We ran TPSS on PdK$_2$S$_2$ in Cmc2$_1$ and found that its average electron effective mass is 0.80 mₑ.
When ZrTi2SeS5 in Cm is calculated with OFR2 (remark: doubtful), the average electron effective mass is 0.64 mₑ.
When cubic CaSiO$_3$ perovskite in Pm$\bar{3}$m (-2.25% biaxial strain parallel to (001), zero out-of-plane strain) is calculated with AM05, the average electron effective mass is 0.41 mₑ.
We ran revTPSS on MgHg2S3 in Cc and found that its average electron effective mass is 0.12 mₑ.
When ordered Cs$_2$AuP$_{0.5}$Sb$_{0.5}$ in Amm2 is calculated with TM, the average electron effective mass is 0.42 mₑ.
When AgGdOSe in P4/nmm is calculated with PBEsol+U+SOC, the average electron effective mass is 0.18 mₑ.
When CdHgZn3Se5 in Imm2 (+3% biaxial strain in the (001) plane, other dimensions held) is calculated with mBJ, the average electron effective mass is 0.17 mₑ.
When NaNCO in R3m ((0001)-plane biaxial strain: -2.4%) is calculated with TASK, the average electron effective mass is 0.66 mₑ.
We ran HSE06 on Li2O in Pnma and found that its average electron effective mass is 0.77 mₑ.
We ran MS2 on CaB$_2$S$_4$ in I4/m and found that its average electron effective mass is 0.54 mₑ.
We ran r2SCAN+rVV10 on CuAu-ordered CuGaS2 in P-4m2 and found that its average electron effective mass is 0.17 mₑ. Measurements on CuGaS2 (I-42d) find an electron mass of 0.13 m_e (phase-shift-difference).
When Mn$_2$CaO$_8$ in P$\bar{3}$m1 is calculated with HSE06+D3(BJ), the average electron effective mass is 1.68 mₑ.
We ran mBEEF on BeCN$_2$ in I$\bar{4}$2d ((001)-plane biaxial strain: +1.5%) and found that its average electron effective mass is 0.93 mₑ.
When C22H12N2O2S in P-1 (at 3 GPa) is calculated with HSE06+D3(BJ) (remark: doubtful: the cell may not be fully relaxed), the average electron effective mass is 3.63 mₑ.
When Zn$_4$Cd$_2$S$_5$Te in P3 is calculated with r2SCAN, the average electron effective mass is 0.17 mₑ.
We ran r2SCAN on MgNiO2 in Pmmm and found that its average electron effective mass is 1.16 mₑ.